Computed values

Task: estimate the PET-MAD-S 1.6 (machine-learned potential) result for epsilon-TaN (P-62m) (pressurized to 4 GPa) (remark: without LO-TO splitting).
Answer: top zone-centre optical mode 730 cm^-1

Q: What does DFT (PBEsol) give for orthorhombic Al$_2$Co$_3$RhNi$_2$ (Fmmm)?
A: The net magnetic moment μ is 0.63 μB/atom.

Q: What does BEEF-vdW give for hexagonal TaZrVN$_3$ (P-6)?
A: The N(E) within ~0.2 eV of E$_F$ is 0.389 states/eV per atom.

Q: What does DFT (r2SCAN) give for cubic Hf$_3$VN (Pm-3m) (using the Hf$_3$TiN cell parameters)?
A: The mean nearest-neighbor separation is 2.404 angstrom and the average distance from the V site to its 12 nearest neighbors is 3.140 angstrom.

Task: estimate the DFT (r2SCAN) result for orthorhombic Hg$_3$S$_2$Se (Cmc2$_1$) (using the Cd$_3$S$_2$Se cell parameters).
Answer: mean nearest-neighbor separation 2.562 angstrom and average distance from the Hg site to its 4 nearest neighbors 2.583 angstrom

Task: estimate the r²SCAN+D3(BJ) result for tetragonal Sr$_2$PtH$_4$ (I4/mmm) (+2% isotropic strain within the (001) plane).
Answer: strain energy per atom 3.476 meV atom⁻¹ and mean in-plane stress σ$_∥$ (positive = tensile) 1.886 GPa

Q: What does MS-B86bl give for tetragonal ScAg$_2$GaS$_4$ (I-4)?
A: The reciprocal of the direction-averaged inverse hole effective mass is 2.257 mₑ.

Q: What does hybrid DFT (HSE06) give for stannite-type Cu$_2$CoSnS$_4$ (remark: not the ground state)?
A: The largest atomic spin magnetic moment is 2.565 μB.

Q: What does r²SCAN-L give for ε-Cu3Sn (Pmmn) (+1.6% biaxial strain in the (001) plane, other dimensions held)?
A: The N(E) within ~0.2 eV of E$_F$ is 0.270 states/eV per atom.

Q: What does SevenNet-0 (machine-learned potential) give for YRhCuZn (F-43m)?
A: The longitudinal acoustic velocity (polycrystalline average) is 3.787 km/s, the speed of sound (shear waves, polycrystal) is 1.123 km/s and the Debye temperature from elastic constants is 148.4 K.

Task: estimate the RPA@r²SCAN result for W2Nb2CN (P3m1).
Answer: ΔH$_f$ -0.33 eV per atom

Task: estimate the hybrid DFT (HSE06) result for Nb6GePt (Pm-3).
Answer: calculated VBM–CBM gap 0.00 eV

Task: estimate the DFT-LDA result for tetragonal Ir$_3$Ga$_2$Al (P4/mmm) (+0.75% isotropic strain within the (001) plane).
Answer: strain energy per atom 1.789 meV atom⁻¹ and mean in-plane stress σ$_∥$ (positive = tensile) 2.654 GPa

Q: What does DFT (r2SCAN) give for NaAlSnO4 (I-4)?
A: The ρ is 3.557 g/cm^3, the mean nearest-neighbor separation is 1.868 angstrom, the lattice parameter along the a axis is 5.252 angstrom, the c is 7.876 angstrom and the average distance from the Sn site to its 4 nearest neighbors is 1.949 angstrom.

Task: estimate the HSEsol+SOC result for hexagonal NaGeSb (P6$_3$mc) (+1% isotropic strain within the (0001) plane).
Answer: calculated VBM–CBM gap 0.26 eV

Task: estimate the PET-OMat-S (machine-learned potential) result for TiIrRhCd (I-4m2) (on the lattice of TiIrRhIn) (remark: without LO-TO splitting).
Answer: top zone-centre optical mode 217 cm^-1